First-principles data

formula  space group  system  lab value  functional  result
monoclinic ordered SnPbSSe₀.₅Te₀.₅  Pm, No. 6  superlattice with a 4 + 4 repeat  -  DFT-PBEsol  mass density 6.845 g/cm3; mean nearest-neighbour distance 2.805 Å; a-axis length 4.352 Å; b-axis length 4.208 Å; lattice parameter c 24.45 Å; β angle of the conventional unit cell 92.10 deg
triclinic Ge₂SiCAs₄O₂  P1, No. 1  superlattice with a 2 + 2 repeat  -  DFT-PBEsol  mass density 4.668 g/cm3; mean nearest-neighbour distance 1.853 Å; a-axis length 5.930 Å; b-axis length 5.946 Å; lattice parameter c 11.84 Å; average Si nearest-neighbor distance 1.650 Å
rhombohedral MoTeSe  R3m, No. 160  -  -  PBE+D3(BJ)  mass density 7.655 g/cm3; mean nearest-neighbour distance 2.597 Å; a-axis length 3.395 Å; lattice parameter c 19.72 Å; Te–neighbour distance averaged over the 3 closest atoms 2.710 Å
rhombohedral ordered NbMo₁.₅W₁.₅  R3̄m, No. 166  superlattice with a 2 + 2 repeat  -  DFT-r2SCAN  mass density 13.09 g/cm3; mean nearest-neighbour distance 2.760 Å; a-axis length 9.030 Å; lattice parameter c 11.05 Å; Mo–neighbour distance averaged over the 8 closest atoms 2.764 Å; W–neighbour distance averaged over the 8 closest atoms 2.765 Å
hexagonal YFeCuNi₃  P6̄m2, No. 187  -  -  DFT-PBEsol  mass density 7.901 g/cm3; mean nearest-neighbour distance 2.469 Å; a-axis length 4.907 Å; lattice parameter c 3.874 Å; Cu–neighbour distance averaged over the 6 closest atoms 2.405 Å
tetragonal Hf₂CN  P4/nmm, No. 129  superlattice with a 4 + 4 repeat  -  DFT-PBE  mass density 13.12 g/cm3; mean nearest-neighbour distance 2.266 Å; a-axis length 3.245 Å; lattice parameter c 18.42 Å; N–neighbour distance averaged over the 6 closest atoms 2.297 Å; C–neighbour distance averaged over the 6 closest atoms 2.298 Å
rutile NbO2  P42/mnm  -  density = 5.9 g/cm³ (rutile type), a = 4.846, c = 3.031 Å (rutile, high-temperature form)  DFT-PBEsol  mass density 5.941 g/cm3; mean nearest-neighbour distance 2.011 Å; a-axis length 4.920 Å; lattice parameter c 2.885 Å; Nb–neighbour distance averaged over the 6 closest atoms 2.042 Å
tetragonal Ti₂FeNiSn₂  P4̄m2, No. 115  superlattice with a 1 + 1 repeat  -  DFT-PBE  mass density 6.918 g/cm3; mean nearest-neighbour distance 2.584 Å; a-axis length 4.237 Å; lattice parameter c 5.986 Å; Fe–neighbour distance averaged over the 8 closest atoms 2.590 Å; Ni–neighbour distance averaged over the 8 closest atoms 2.597 Å